Calculated properties

| formula | system | method | remark | result |
|---|---|---|---|---|
| α-cristobalite SiO2(101) terminated by 4.9 non-geminal single silanol groups per nm² | reaction Hf-O-H* + SiMe3(NMe2) → Hf-O-SiMe3* + HNMe2 (next cycle's ligand exchange; following O-H* + HfCl4 → O-HfCl3* + HCl and then O-HfCl3* + H2O → O-HfCl2(OH)* + HCl and then O-HfCl2(OH)* + H2O → O-HfCl(OH)2* + HCl and then O-HfCl(OH)2* + H2O → O-Hf(OH)3* + HCl; the grafted Hf is bonded to one O and one OH of the surface), slab model with a 1.63 nm² lateral cell | RPBE//r²SCAN+rVV10 | r2SCAN+rVV10 missed its lab check on barriers; the barrier may be largely the molecule's release from another site | Ea (relative to the adsorbed state) 0.46 eV; saddle-point energy relative to the separated reactants 0.69 eV; reverse activation energy from the adsorbed products 1.14 eV; overall kinetic barrier for reaction and desorption (largest cumulative climb between any state and a later one) 0.69 eV |
| F-terminated Si(111) (one F per surface Si atom) | etch step (*Si)2SiF2 + HCl(g) → (*Si)SiClF2 + *SiH (HCl breaking the Si-Si back bond; once the site has reacted with 1 F2), simulation box with 1.15 nm² in-plane area | HSE06-D3(BJ)//r²SCAN+rVV10 | r2SCAN+rVV10 missed its lab check on barriers; an adsorbed atom starts beneath the surface | forward barrier from the adsorbed state 1.66 eV; relative TS energy (separated reactants = 0) 1.51 eV; ΔE‡_overall (maximum of Ej − Ei with state j after state i) 1.66 eV |
| Ge-terminated Si(001)-(2×1), clean apart from the reaction site, with Ge as the top atomic layer | reaction SiH2CH3* → SiH2* + CH3* (decomposition of an adsorbed fragment; the group's CH3 moves to a surface Ge atom that is two bonds from its site, and its Si atom bonds to a surface Ge atom that is two bonds from its site) at the two atoms of one dimer (Ge-SiH2CH3 and Ge-H), slab model with a 2.36 nm² lateral cell | rev-vdW-DF2//r²SCAN+rVV10 | r2SCAN+rVV10 missed its lab check on barriers; a state with two lone dangling bonds may have a lower, spin-polarized form; a structure isn't fully relaxed | reaction barrier 1.65 eV; activation energy of the reverse reaction 1.18 eV |
| β-Si3N4(0001) terminated with 6.0 NH2/nm² and 6.0 NH/nm² | etch step (*N)2SiF2 + Cl2(g) → (*N)SiClF2 + *NCl (Cl2 breaking the Si-N back bond; once the site has reacted with 1 HF; the site also has a dative bond to *NH2), periodic surface cell, 1.50 nm² in area | RPBE//r²SCAN+rVV10 | r2SCAN+rVV10 missed its lab check on barriers; a higher saddle may lie on the way; a lower path may exist | activation energy Ea, referenced to the adsorbed state 1.68 eV; transition-state energy vs. reactants at infinite separation 1.75 eV; barrier for the reverse step, starting from an intermediate 0.70 eV; maximum energy climb along the reaction path, from any state to a later one 2.02 eV |
| hydroxylated monoclinic HfO2(-111), with 2.3 terminal OH and 2.3 bridging OH per nm² | reaction O-H* + O-Hf(NEtMe)3* → (O)2Hf(NEtMe)2* + HNEtMe (later ligand exchange; following O-H* + Hf(NEtMe)4 → O-Hf(NEtMe)3* + HNEtMe; the grafted Hf is bonded to two O of the surface), 1.31 nm² cell | RPBE//r²SCAN+rVV10 | r2SCAN+rVV10 missed its lab check on barriers; a higher saddle may lie on the way | reaction barrier 0.92 eV; reverse activation energy from the adsorbed products 0.62 eV; overall kinetic barrier for reaction and desorption (largest cumulative climb between any state and a later one) 0.92 eV |
| adsorbate-free Rh(111) | reaction CoCp(CO)2 → Co(C5H5)(CO)* + CO* (dissociative adsorption), slab model with a 0.99 nm² lateral cell | r²SCAN+rVV10 | this method missed its lab check on barriers; r2SCAN+rVV10's magnetism here may be an artefact | Ea (relative to the adsorbed state) 0.04 eV; saddle-point energy relative to the separated reactants -3.22 eV; activation energy of the reverse reaction 0.71 eV |
| clean molybdenum (110) surface | reaction [C4H9O3P]H* + MoO2Cl2 → [C4H9O3P]MoO2Cl* + HCl at a full inhibitor layer of butylphosphonic acid (bound by BuPO3H2 → PC4H10O3* + ½ H2; 5.9 per nm²), less one molecule per cell,, 1.54 nm² of surface per supercell | r²SCAN+rVV10 | not checked against measurements; from a constrained structure, not a true saddle; the adsorbed precursor is ionized, so this holds only at about one per cell; the reference layer relaxed to a lower form | activation energy Ea referenced to the adsorbed state 2.13 eV |